{"formula": "monoclinic ZrO2", "case": "nearest-neighbor N_O–C_O pair, charge +2, spin 1/2, on the O site with 3 Zr at a mean 2.09 Å and the O site with 3 Zr at a mean 2.09 Å, about C1 symmetry, nucleus: Zr with 6 O at 2.04 to 2.29 Å and 1 C at 2.41 Å, 2.41 Å from the atom with the most spin", "xc": "r²SCAN on HSE06 geometries", "remark": "hardly checked against measurements for such a metal; much of the isotropic part may be the PAW potential's error; the isotropic part is numerically unsure by about 3 MHz; the orbital term is left out, and may be large; the isotropic part lacks core polarization; in a test radical the isotropic part was over 25% off the all-electron value", "isotropic ⁹¹Zr hyperfine coupling a [MHz]": -17.9}
{"formula": "ordered Hf0.5Zr0.5O2", "sg": "Pc, #7", "case": "nearest-neighbor V_O–Ta_Hf pair, polar orthorhombic phase, Hf and Zr in alternate (001) planes, charge -2, spin 1/2, on the O site with 1 Hf and 2 Zr at a mean 2.11 Å, about C1 symmetry, nucleus: Zr with 6 O at 2.16 to 2.46 Å and 1 Ta at 2.83 Å, 2.83 Å from the atom with the most spin", "xc": "r²SCAN on HSE06 geometries", "remark": "hardly checked against measurements for such a metal; the isotropic part is numerically unsure by about 3 MHz; the isotropic part lacks core polarization; in a test radical the isotropic part was over 25% off the all-electron value", "isotropic ⁹¹Zr hyperfine coupling a [MHz]": 20.6}